Calculated properties

tetragonal Au2Sn (101) surface (space group I4/mmm), 17.0 Å thick film by HSEsol (remark: doubtful: it includes the strain energy of another functional's geometry) => surface formation energy 0.82 J/m²
Sc4Bi4TeSe3 (space group I4mm) by PET-MAD-S 1.6 (machine-learned potential) => highest zone-center phonon frequency of the computed cell 245.4 1/cm
monoclinic SnGe2Te6 (110) surface (space group C2/c), 8.7 Å thick film by DFT (LDA) (remark: doubtful: it includes the strain energy of another functional's geometry) => surface formation energy 0.32 J/m²
CrNi2 (space group I4/mmm), neutral Ni vacancy, 27-atom cell, Ni-rich by PET-OMat-S (machine-learned potential) => formation energy 1.96 eV
PbCdOCl2 (space group P21/c), (010) surface, 12.0 Å film by DFT-PBEsol => theoretical band gap 3.34 eV
tetragonal NiAl5 (110) surface (space group P4/mmm), 3.9 Å thick film by DFT-HSE06 => E_vac − EF 4.53 eV
tetragonal ordered Zr0.5Ti0.5Fe (110) surface (space group P4/mmm), 10.7 Å thick film by PET-OMat-S (machine-learned potential) => surface formation energy 1.98 J/m²
triclinic CuZn2P2O8 (space group P-1) by PBEsol+DMFT => theoretical band gap 3.80 eV
orthorhombic CsRbPdH2 (space group Cmcm) by DFT (LDA) (remark: doubtful) => hole effective mass (harmonic mean over directions) 0.787 m_0
orthorhombic Sr6Y3CdAg5 (space group Cmmm), dopants on nearby sites by DFT-PBEsol (remark: doubtful) => pair association energy (negative favors association) -0.006 eV
orthorhombic Nb2V3Tl (space group Amm2) by r2SCAN-L (remark: doubtful: it includes the strain energy of another functional's geometry) => energy relative to the composition-weighted average of V5Tl and Nb5Tl in their Cmmm forms 62.55 meV atom⁻¹
tetragonal La2Ni2Ga (100) surface (space group P4/mbm), 10.8 Å thick film by r2SCAN+rVV10 => average DOS within approximately ±0.2 eV of the Fermi level 0.826 states/eV per atom